am-InGaZnO4, O atom (bonded to 1 In, 1 Ga and 2 Zn at 1.85 to 2.44 Å), non-defective cell, melt-quench realization 3 by r²SCAN (remark: such values missed their lab check; a learned potential made the glass) => quadrupole coupling C_Q of ¹⁷O 3.48 MHz, field-gradient asymmetry η 0.40